Simulation summary

Q: What does r2SCAN+SOC give for a neutral silver-site vacancy (next to 3 Ag and 9 Pt) in Pt2Ag in P3 (36-atom host supercell)?
A: The density of states within about 0.4 eV of the Fermi level is 0.799 states/eV per atom.

Task: estimate the HSE06 result for CuMo7N8 in P3m1 (pair in the close arrangement).
Answer: density of states within about 0.4 eV of the Fermi level 0.258 states/eV per atom

Q: What does WC give for zirconium incorporated on the hafnium sublattice in HfTiP in P31m (substitution level 1/9)?
A: The density of states within about 0.4 eV of the Fermi level is 0.822 states/eV per atom.

Q: What does LDA give for Zr4In2N in I41/amd?
A: The density of states within about 0.4 eV of the Fermi level is 0.631 states/eV per atom.

Task: estimate the LDA result for ZrNb2V3Ir2 in C2.
Answer: density of states within about 0.4 eV of the Fermi level 0.874 states/eV per atom

Task: estimate the HSE06 result for iron incorporated on the manganese sublattice in MnIn2S2Se2 in Cm (substitution level 1/4).
Answer: density of states within about 0.4 eV of the Fermi level 0.035 states/eV per atom, spin polarisation near the Fermi level 87.34 %, net spin moment of the cell 0.998 μB and largest spin moment on one atom 4.438 μB

Q: What does r2SCAN+rVV10 give for a neutral gold-site vacancy in V2Co2Au in P4/mbm (30-atom host supercell)?
A: The density of states within about 0.4 eV of the Fermi level is 0.923 states/eV per atom.

Task: estimate the rev-vdW-DF2 result for lead incorporated on the molybdenum sublattice in Nb2MoRu in Fm-3m (substitution level 1/8).
Answer: density of states within about 0.4 eV of the Fermi level 0.654 states/eV per atom

Task: estimate the r²SCAN result for tin incorporated on the zinc sublattice in Fe2ZnAl in I4/mmm (substitution level 1/9).
Answer: density of states within about 0.4 eV of the Fermi level 0.584 states/eV per atom, spin polarisation near the Fermi level -41.90 %, net spin moment of the cell 42.49 μB and largest spin moment on one atom 2.544 μB

Task: estimate the BEEF-vdW result for a neutral Au vacancy (next to 3 In and 6 Sc) in ScAuIn in P-62m (27-atom cell).
Answer: density of states within about 0.4 eV of the Fermi level 0.532 states/eV per atom

Q: What does PBEsol give for a neutral cerium-site vacancy in CeAl2Ge2 in P-3m1 (30-atom host supercell) (remark: doubtful)?
A: The density of states within about 0.4 eV of the Fermi level is 1.552 states/eV per atom, the spin polarisation near the Fermi level is 34.01 %, the net spin moment of the cell is 2.484 μB and the largest spin moment on one atom is 0.702 μB.

Q: What does optB88-vdW give for zinc incorporated on the copper sublattice (7-fold site) in YCu3P2 in P-3m1 (dopant: Zn, 16.7%)?
A: The density of states within about 0.4 eV of the Fermi level is 0.234 states/eV per atom.

Task: estimate the r²SCAN result for Se substituting for N (5-fold site) in Ta4N5 in I4/m (1 in 20).
Answer: density of states within about 0.4 eV of the Fermi level 0.188 states/eV per atom

Task: estimate the v2-sregTM result for neutral Cm incorporated on the platinum sublattice in CmPt2 in Fd-3m (24-atom host supercell).
Answer: density of states within about 0.4 eV of the Fermi level 0.582 states/eV per atom, spin polarisation near the Fermi level 0.24 %, net spin moment of the cell 63.79 μB and largest spin moment on one atom 6.712 μB

Task: estimate the HSE06 result for magnesium incorporated on the niobium sublattice in D022 NbAl3 (substitution level 1/9).
Answer: density of states within about 0.4 eV of the Fermi level 0.146 states/eV per atom

Task: estimate the optPBE-vdW result for neutral interstitial barium in BaCu3S3 in R-3 (28-atom host supercell).
Answer: density of states within about 0.4 eV of the Fermi level 0.436 states/eV per atom

Q: What does HSE06 give for Ca2Cu2PAs in P-6m2?
A: The density of states within about 0.4 eV of the Fermi level is 0.058 states/eV per atom.

Q: What does PBEsol give for scandium incorporated on the titanium sublattice (site 1 of 3) in HfTi3C2As2 in P3m1 (substitution level 1/12)?
A: The density of states within about 0.4 eV of the Fermi level is 0.534 states/eV per atom.

Q: What does r²SCAN give for PtAl2In2Ga in P-4m2?
A: The density of states within about 0.4 eV of the Fermi level is 0.283 states/eV per atom, the shear modulus (Hill average) is 28.35 GPa, the Young's modulus (Hill average) is 76.40 GPa, the energy of mixing from PtAl4Ga and PtIn4Ga in the P4/mmm structure is 73.81 meV/atom, the Poisson's ratio (Hill average) is 0.347 and the longitudinal speed of sound in a polycrystal is 4.034 km/s.

Q: What does LAK give for a neutral oxygen interstitial defect in Mg14GaSn in P4/mmm (32-atom host supercell)?
A: The density of states within about 0.4 eV of the Fermi level is 0.357 states/eV per atom.

Task: estimate the HSE06 result for Cr in Pm-3n.
Answer: density of states within about 0.4 eV of the Fermi level 0.402 states/eV per atom

Q: What does r²SCAN give for Zr3TiIn3Se8 in R-3m?
A: The density of states within about 0.4 eV of the Fermi level is 0.516 states/eV per atom.

Q: What does r²SCAN give for chromium incorporated on the iron sublattice in D019 Fe3Ge in P63/mmc (substitution level 1/18)?
A: The density of states within about 0.4 eV of the Fermi level is 0.534 states/eV per atom, the spin polarisation near the Fermi level is -16.85 %, the net spin moment of the cell is 40.48 μB and the largest spin moment on one atom is 2.515 μB.

Task: estimate the r²SCAN result for Y8GaTe4S3 in R-3m.
Answer: density of states within about 0.4 eV of the Fermi level 0.361 states/eV per atom

Task: estimate the LDA (VWN) result for PdSn5 in Fmmm.
Answer: density of states within about 0.4 eV of the Fermi level 0.443 states/eV per atom

Q: What does PBEsol give for a neutral oxygen interstitial defect in Ca2Ag3Ga4Al in P-4m2 (30-atom host supercell)?
A: The density of states within about 0.4 eV of the Fermi level is 0.408 states/eV per atom.

Task: estimate the LDA result for cobalt incorporated on the rhodium sublattice in CrRh in P4/mmm (substitution level 1/16).
Answer: density of states within about 0.4 eV of the Fermi level 1.078 states/eV per atom

Task: estimate the PBEsol result for Mn5Ga6 in Immm.
Answer: density of states within about 0.4 eV of the Fermi level 0.671 states/eV per atom, spin polarisation near the Fermi level -36.02 % and largest spin moment on one atom 2.457 μB

Q: What does HISS give for a neutral arsenic-site vacancy (next to 6 Hf) in SrHf3As4 in P63/mmc (48-atom host supercell)?
A: The density of states within about 0.4 eV of the Fermi level is 0.266 states/eV per atom.

Q: What does PBEsol give for Co8NiPt2 in Cm?
A: The density of states within about 0.4 eV of the Fermi level is 1.113 states/eV per atom, the spin polarisation near the Fermi level is -57.90 %, the largest spin moment on one atom is 1.750 μB and the energy of mixing from Co8Ni3 and Co8Pt3 in the C2/m structure is 2.706 meV/atom.

Q: What does MS0 give for indium incorporated on the palladium sublattice in δ-Pd2Al3 in P-3m1 (substitution level 1/18)?
A: The density of states within about 0.4 eV of the Fermi level is 0.218 states/eV per atom.

Q: What does r²SCAN give for Ag3AsO4 in P-43n?
A: The density of states within about 0.4 eV of the Fermi level is 0.252 states/eV per atom.